Crystal, Space group, System, Theory, Remark, Substitution energy [eV]
Y3Ru3Ga8, #12, "platinum incorporated on the ruthenium sublattice (4-fold site), 1/6 substitution", optB88-vdW, doubtful: it includes the strain energy of another functional's geometry, -1.25
L12 PtNi3, #221, "aluminum incorporated on the nickel sublattice, 1/24 substitution", r2SCAN, -, -1.81
MgZn3Sn2O8, #12, "fluorine incorporated on the oxygen sublattice (next to 1 Mg, 2 Sn and 1 Zn), 1/16 substitution", SevenNet-0+D3(BJ) (machine-learned potential), -, 0.37
Ta2Sn2S7Se, #156, "arsenic incorporated on the sulfur sublattice (site 1 of 7), 1/28 substitution", r²SCAN+D3(BJ), -, 2.04
YIr2Si2, #67, "hafnium incorporated on the yttrium sublattice, 1/6 substitution", optB88-vdW, doubtful: it includes the strain energy of another functional's geometry, 1.19
wurtzite boron nitride, -, "fluorine incorporated on the nitrogen sublattice, 1/36 substitution", PBEsol, -, 6.66
gallium monophosphide, -, "rhenium incorporated on the gallium sublattice, 1/16 substitution", r²SCAN+D3(BJ), -, 2.38
γ-MoC, P-6m2, "Sn substituting for Mo, 1 in 18", r2SCAN, -, 5.41
ordered Sn0.125Ge0.25Si0.625, #25, "carbon incorporated on the germanium sublattice (site 2 of 2), 1/8 substitution", HSE06, doubtful: it includes the strain energy of another functional's geometry, 1.92
SrBi2O4, C2/m, "Br substituting for O (site 3 of 4), 1 in 16", HSE06+D3(BJ), doubtful: it includes the strain energy of another functional's geometry, 2.60
Ba2Cu4SnGe3, C222, "Sb substituting for Ge (4-fold site), 1 in 9", HSE06, -, -0.55
kagome-staircase nickel orthovanadate, -, "iridium incorporated on the vanadium sublattice, 1/4 substitution", r²SCAN+rVV10, -, 8.38
Cs2K2ZnSb2, #166, "tellurium incorporated on the antimony sublattice, 1/8 substitution", SG4, -, -0.25
Co2HfSi2, #139, "zinc incorporated on the cobalt sublattice, 1/10 substitution", HSE06, -, 1.72
Ti5Pd, #65, "tantalum incorporated on the titanium sublattice (site 2 of 3), 1/20 substitution", HSE06, -, 0.12
Ge2As2Te5, P-3m1, "Au substituting for Ge, 1 in 8", r²SCAN+rVV10, -, 0.17
Zr3Ti3NbN7, #8, "oxygen incorporated on the nitrogen sublattice (site 1 of 7), 1/21 substitution", BEEF-vdW, doubtful: it includes the strain energy of another functional's geometry, -1.89
MgCdSi2P4, #82, "bismuth incorporated on the cadmium sublattice, 1/4 substitution", PET-OMat-S (machine-learned potential), -, 1.87
LaZnSbS, #166, "scandium incorporated on the lanthanum sublattice, 1/8 substitution", r²SCAN+SOC, doubtful: it includes the strain energy of another functional's geometry, 1.28
Ba2WO5, #62, "cerium incorporated on the barium sublattice (site 1 of 2), 1/8 substitution", PBEsol, -, 0.57
Ti2TaCo3, #123, "hafnium incorporated on the titanium sublattice, 1/8 substitution", AM05, doubtful: it includes the strain energy of another functional's geometry, 0.41
stannite copper cadmium tin sulphide, -, "tellurium incorporated on the tin sublattice, 1/4 substitution", PBEsol, -, 2.13
CoHfF6, #225, "iron incorporated on the cobalt sublattice, 1/4 substitution", r2SCAN, "doubtful: the run may have ended in a false, metastable or unconverged electronic or spin state", -1.02
rock-salt SnSe, Fm-3m, "B substituting for Sn, 1 in 16", HSE06, doubtful, 1.87
Ti2AlC MAX phase, -, "germanium incorporated on the carbon sublattice, 1/8 substitution", r²SCAN+SOC, doubtful: it includes the strain energy of another functional's geometry, 4.25
Ti2Si3Nb2C7, #8, "tungsten incorporated on the niobium sublattice (site 2 of 2), 1/6 substitution", r2SCAN, -, 0.96
trigonal GST147, -, "rhodium incorporated on the antimony sublattice (site 1 of 2), 1/12 substitution", vdW-DF3-opt1, doubtful: it includes the strain energy of another functional's geometry, 0.17
Ca2SnO4, Pbam, "Na substituting for Ca, 1 in 8", r²SCAN+D3(BJ), -, 5.25
NaZr2AsTe2, R-3m, "Hf substituting for Zr, 1 in 8", MS0, doubtful: it includes the strain energy of another functional's geometry, 0.46
Al6BP7, #160, "arsenic incorporated on the phosphorus sublattice (site 4 of 7), 1/21 substitution", LDA, doubtful: it includes the strain energy of another functional's geometry, 0.40
Zr3Ni4Si4, #71, "hafnium incorporated on the zirconium sublattice (12-fold site), 1/9 substitution", PET-OMAD-S (machine-learned potential), -, 0.09
dititanium carbide, #141, "vanadium incorporated on the titanium sublattice, 1/16 substitution", vdW-DF-cx, doubtful: it includes the strain energy of another functional's geometry, 0.50